Calculated properties

| compound | symmetry | case | method | remark | result |
|---|---|---|---|---|---|
| reaction Ru(tmm)(CO)3* + O* → Ru(CO)3* + CH2C(CH2)CH2O* on Ru(0001) precovered with 5.0 O per nm² | - | 1.59 nm² cell, tmm: trimethylenemethane | optB88-vdW//rev-vdW-DF2 | the same calculation in rev-vdW-DF2 missed its lab check on clean surfaces' barriers; the barrier may be too low, as DFT didn't follow the whole path; DFT didn't follow the whole path; the saddle is mainly another motion than the bond's breaking | reaction barrier referenced to the separately adsorbed reactants 1.43 eV |
| Nb–Tc pair (neutral atoms, isolated) | - | state: lowest found, energy reference: free atoms | scalar-relativistic MP2 | not checked against measurements | two-body interaction energy at 0.45 Å separation 3561.4 eV; two-body interaction energy at 0.5 Å separation 2561.6 eV; two-body interaction energy at 0.6 Å separation 1440.4 eV; two-body interaction energy at 0.7 Å separation 859.5 eV; two-body interaction energy at 0.8 Å separation 513.7 eV; two-body interaction energy at 0.9 Å separation 300.5 eV |
| In-Ga-Zn oxide (amorphous, 1:3:6 metal atomic ratio) | - | O atom (bonded to 1 Ga and 3 Zn; 2.98 Å from the defect) at an O vacancy (charge 0; the missing O was bonded to 4 Zn; nearest metals Zn at 1.6 Å, Zn at 1.7 Å, Zn at 1.8 Å, Zn at 1.9 Å and Zn at 2.7 Å) | r2SCAN | not checked against measurements; a learned potential made the glass; with the core hole its sign may differ | initial-state ΔBE(O 1s) vs. the O mean in the defect-free film 0.14 eV; initial-state O 1s core-level binding energy shift relative to the same atom in the defect-free structure -0.06 eV |
| the reaction Mo(NH)(CO)2* → Mo(CO)2* + NH* on Mo/N-terminated β-Mo2N(001) | - | - | r2SCAN+rVV10//rev-vdW-DF2 | this method puts whole depositions too far uphill; the surface itself rearranges | ΔEr (each adsorbed species calculated separately) -0.26 eV |
| InGaZnO₄ (amorphous, low density, 4.75 g/cm³) | - | H atom (of a hydroxyl; nearest O at 0.966 and 2.61 Å; its O has Ga at 1.97 Å (which has 4 O), In at 2.24 Å (5 O), Zn at 2.31 Å (5 O)) at interstitial H (charge +1; as a hydroxyl; nearest metals Ga at 2.4 Å, In at 2.6 Å, Zn at 2.8 Å, Ga at 3.2 Å and Zn at 3.3 Å) | LAK on r2SCAN geometries | such values missed their lab check, which had only other elements; a learned potential made the glass | C_Q (e²qQ/h) of ²H 0.307 MHz; EFG asymmetry parameter η 0.07 |
| surface reaction RuCl(CO)₃* + AlH₃Cl* ⟶ RuHCl(CO)₃* + AlH₂Cl* on the Al-terminated RuAl(100) slab | - | - | harmonic transition-state theory on optB88-vdW//rev-vdW-DF2 | the same calculation in rev-vdW-DF2 missed its lab check on barriers; only an estimate, as no saddle converged | log10 of the forward rate constant in s⁻¹ at 200 °C, per site at unit coverages 3.8; log10 of the forward rate constant in s⁻¹ at 300 °C, per site at unit coverages 5.8; log10 of the forward rate constant in s⁻¹ at 400 °C, per site at unit coverages 7.2; log10 of the reverse rate constant in s⁻¹ at 300 °C, per site at unit coverages 9.5 |
| graphite cut parallel to the (0001) plane | - | one impact of a neutral 5 eV Ar atom, projectile launched 45° from the normal, aimed to miss one top-layer carbon atom by 1.90 Å and another by 0.92 Å, 0 K substrate | r2SCAN molecular dynamics | one trajectory, not a mean | max. Ar depth relative to the highest host atom (positive below, negative above) -2.02 angstrom; projectile–C d_min over the whole run 2.34 angstrom |
| Ru₂Al₃ | #139 | V_Ru-V_Al divacancy | RPBE | the same calculation in r2SCAN missed its lab check on diffusion in compounds; uses lower magnetic states in which it wasn't relaxed | effective energy of formation of the defect at 300 °C, stoichiometric crystal 3.22 eV |
| gaseous ZrH(NHMe)3⁺ | - | doublet, cation of: hydridotris(methylamido)zirconium | ωB97X-D3(BJ) | - | distance from central Zr to ligand H 1.862 angstrom; smallest zirconium–nitrogen internuclear separation (central atom to ligand) 1.975 angstrom; maximum centre-to-ligand Zr–N distance 2.248 angstrom; min ∠H-Zr-N 100 degrees; widest H–Zr–N angle 117 degrees; minimum N-Zr-N angle 97 degrees |
| Tc–Bi pair (neutral atoms, isolated) | - | lowest electronic state found, unrestricted calculation | scalar-relativistic r2SCAN | - | expectation value of the total spin-squared operator S² at r = 0.4 Å 0.00; expectation value of the total spin-squared operator S² at r = 0.45 Å 2.01; expectation value of the total spin-squared operator S² at r = 0.5 Å 1.00; expectation value of the total spin-squared operator S² at r = 0.6 Å 0.00; expectation value of the total spin-squared operator S² at r = 0.7 Å 0.00; expectation value of the total spin-squared operator S² at r = 0.8 Å 0.00 |
| breakdown of CH₃C already adsorbed on Al/Sc-terminated Al₃Sc(111) into CH₃* and adsorbed C | - | - | harmonic transition-state theory on RPBE//rev-vdW-DF2 | - | log10 of the forward rate constant in s⁻¹ at 200 °C -5.2; log10 of the forward rate constant in s⁻¹ at 300 °C -1.9; log10 of the forward rate constant in s⁻¹ at 400 °C 0.5 |
| bare WC(0001), ending in W | - | reaction Ru(EtCp)2 → C14H17Ru* + H* (by C-H scission; Ru(EtCp)2 = bis(ethylcyclopentadienyl)ruthenium) at a full inhibitor layer of aniline (bound by aniline → C6H6N* + ½ H2; 3.4 per nm²), cell footprint 0.88 nm² | r2SCAN+rVV10 | not checked against measurements; other bonds change too | reaction energy with the products still adsorbed, referenced to the separated reactants -0.15 eV |
| nickel atom replacing aluminum at the Σ3 [11̄0](111) symmetric tilt grain boundary in RhAl of CsCl type | - | one solute per 0.61 nm² of boundary area | r2SCAN | not checked against measurements | solute segregation energy to the energetically preferred site from a substitutional site in bulk RhAl (negative if bound) -0.29 eV |
| Ge–O bond cleavage in GeCl₂(OH)-OGeH₃ (a cluster model of GeO₂) by HF together with H₃O⁺ in aqueous solution | - | associative mechanism, 3 additional explicit waters, preformed etchant complex at 1 mol/L | r2SCAN-D4/SMD//B3LYP-D4 | this method missed its lab check | relative Gibbs energy of the pre-reactive complex (25 °C, separated reactants as zero) 25.1 kJ mol⁻¹; first transition-state free energy with respect to infinitely separated reactants (germanium–fluorine bond formation and hydrogen transfer, 25 °C) 39.9 kJ mol⁻¹; free-energy difference at 25 °C (first intermediate, an adduct, minus separated reactants) 24.4 kJ mol⁻¹; Gibbs free energy change from the separated reactants to the second intermediate, an adduct, at 25 °C 15.7 kJ mol⁻¹; ΔGPC relative to isolated reactants (T = 25 °C) 20.9 kJ mol⁻¹ |
| cleavage of the B–O bond in the borosilicate glass model cluster B(OH)₂–OSi(OH)₃ by aqueous HF in the presence of H₃O⁺ | - | associative mechanism, 3 additional explicit waters, preformed etchant complex at 1 mol/L | PBE0-D3(BJ)/SMD//B3LYP-D4 | this method missed its lab check; in ωB97M-V/SMD it lies below a neighboring minimum, so is no barrier from that side | G(TS2) − G(separated reactants) for H transfer at 25 °C 8.4 kJ mol⁻¹ |
| the gas-phase dissociative electron attachment e⁻ + SiF(OMe) → Si(OMe) + F⁻ | - | - | B2GP-PLYP-D3(BJ)//ωB97X-D3(BJ) | not checked against measurements | thermochemical threshold Eth(0 K) 3.10 eV |
| In-Ga-Zn oxide (amorphous, 4:2:3 metal atomic ratio) | - | O atom (bonded to 1 Ga and 2 Zn at 1.83 to 2.00 Å), pristine structure from quench run 5 | r2SCAN with semicore states | such values missed their lab check; a learned potential made the glass | ¹⁷O C_Q 4.22 MHz |
| amorphous Si3N4 with 4.3 NH2 and 4.3 NH per nm² | - | etch step (*N)3Si(NH2) + HF(g) + H2O(g) → (*N)2SiF(NH2) + *NH + H2O(g) (HF breaking the Si-N back bond, with H2O as the proton's relay), at the Si that starts bonded to N at 1.73, N at 1.73, N at 1.79 and N at 1.79 Å, whose 1.79 Å bond breaks, 1.16 nm² cell | r2SCAN+rVV10 | not checked against measurements; one patch of a glass that a learned potential made; one site of one small amorphous model; the surface is metastable, as it has a lower form | energy change on co-adsorbing the two unreacted molecules (negative means bound) -1.74 eV; reaction energy from separated reactants to separated products at the most favorable site found -2.14 eV |
| distorted cubic TaN(100) without adsorbates | - | O atom (bonded to H and C, and to Ta of the surface) of intact adsorbed HCOOH, coverage = 0.65/nm2 | PBEsol ΔSCF on r2SCAN+rVV10 geometries | not checked against measurements; the thin slab distorts; the surface is metastable, as it has a lower form; the slab is probably too thin, so it may be 0.4 eV off; at best metastable, as a reacted form is lower | XPS chemical shift of O 1s vs. O bonded to H and C in the free HCOOH molecule, corrected by adding the adsorbate-free surface's work function -3.74 eV |
| P–Bi pair (neutral atoms, isolated) | - | state: lowest found, energy reference: free atoms | scalar-relativistic Hartree-Fock | not checked against measurements; lacks spin-orbit coupling, which matters here | two-body interaction energy at 1.6 Å separation 13.80 eV; two-body interaction energy at 1.8 Å separation 4.910 eV; two-body interaction energy at 2 Å separation 1.224 eV; two-body interaction energy at 2.2 Å separation -0.187 eV |
| an extra O atom in amorphous Ta4N | - | in one cell, at the highest saddle of the easiest endless path, with nearby atoms Ta 2.02, Ta 2.06, Ta 2.17, N 2.32, Ta 2.40 Å away, without zero-point energy | r2SCAN | not checked against measurements; for H in metallic glasses such barriers are mostly above the measured ones; a learned potential made the glass | permeation activation energy EP per atom relative to O₂ gas in its triplet state -2.44 eV; energy barrier to diffusion E_diff 1.90 eV |
| gaseous Co(acac)3 | - | name: tris(acetylacetonato)cobalt | ωB97X-D3(BJ) | - | Hirshfeld atomic charge of Co 0.32 e; Hirshfeld charge on each acetylacetonato ligand -0.11 e |
| gaseous Mo(PMe3)2⁺ | - | sextet, cation of: bis(trimethylphosphine)molybdenum | ωB97X-D3(BJ) | - | ZPE 6.276 eV |
| amorphous SiO2 with 4.1 OH per nm² | - | reaction C2H6ClOSi* + H* → C2H7ClOSi at a full inhibitor layer of dichlorodimethylsilane (bound by SiMe2Cl2 + H* → SiC2H6Cl* + HCl; 2.8 per nm²), 1.45 nm² cell | r2SCAN+rVV10 | this method missed its lab check on layers' densities and losses; one patch of a glass that a learned potential made; the slab has a lower form | kinetic barrier 1.94 eV; ΔEr (products adsorbed on the surface) 1.87 eV; reaction energy after desorption of the gaseous product 2.51 eV; reaction energy for desorption of the gaseous product 0.64 eV |
| gaseous Ir(CO)(NO) | - | name: carbonyl(nitrosyl)iridium | B2GP-PLYP-D3(BJ)//ωB97X-D3(BJ) | not checked against measurements | vertical detachment energy of the anion 2.11 eV |
| Si | Fd-3m | cleavage through a sheet of Al on Si sites in the (111) plane, 1.95 Al per nm² or 1 per 4 primitive cells of the plane, neutral cell, cut between atomic planes 2.36 Å apart | r2SCAN | not checked against measurements; may depend on the slab's thickness; less certain, as the guest may lift the face's reconstruction | E_seg per Al atom (bulk → relaxed cleavage surface, negative values weaken cohesion) -0.89 eV; relative shift of the relaxed separation work from the pure-crystal value -9.2 %; relaxed W_sep (total for the two surfaces) 2.75 J/m2 |
| NH₃* + F* → NH₂* + HF* on Ru/Si-terminated CsCl-type RuSi(110) | - | - | RPBE//rev-vdW-DF2 | not checked against measurements | ΔEr (each adsorbed species calculated separately) 1.27 eV |
| *SiH₃CH₃ → *SiH₂CH₃ + *H on t-MoSi₂(112) (tetragonal phase, Si-terminated) | - | - | r2SCAN+rVV10//rev-vdW-DF2 | the same calculation in rev-vdW-DF2 missed its lab check | ETS − EIS, with the adsorbed reactant as initial state 0.36 eV; apparent activation energy relative to the gas-phase reactant 0.05 eV |
| hcp Ru(0001) roughened by 0.5 monolayer of its own atoms on random lattice sites and then under a thin melt-quenched RuO2 layer | - | 41×10¹⁴ atoms/cm² in the layer, 2-sample average, 101 Å² lateral cell | r2SCAN | a learned potential made the layer | mean Ru-O bond length between added atoms and substrate 2.01 angstrom; mean Ru–Ru bond distance between adsorbed atoms and the substrate 2.83 angstrom |
| Cl:Si₀.₅Ge₀.₅(100)-2×1 with one terminal Cl on each of the two atoms of every dimer | - | recoil ejection of Cl from the surface, kick 25° from the outward normal at a random open azimuth to the Cl atom, which has 1 Cl-Ge bond to the surface and is outermost, 1.22 nm² cell at 0 K | r2SCAN | Bader's method divides the host's own bonds unreliably | avg. Bader charge (bonded Ge neighbors, pre-kick) 0.40 e |
| Cu vacancy on Al-terminated D513 Cu2Al3(0001) | - | lowest-energy surface reconstruction found within the (1×1) cell | PBEsol | not checked against measurements; its lowest form is Al vacancy plus Al on Cu's site; this form of the face wouldn't be stable in equilibrium | effective formation energy, measured from the perfectly stoichiometric bulk crystal at 300 °C 0.73 eV |
| decomposition of surface-bound SiHCl₃ to surface-bound SiHCl₂ and chlorine adatom on Ir(111) | - | - | r2SCAN+rVV10//rev-vdW-DF2 | the same calculation in rev-vdW-DF2 missed its lab check; it probably has a faster way to split; the saddle is mainly another motion than the bond's breaking | ETS − EIS, with the adsorbed reactant as initial state 0.46 eV; apparent activation energy relative to the gas-phase reactant -0.18 eV |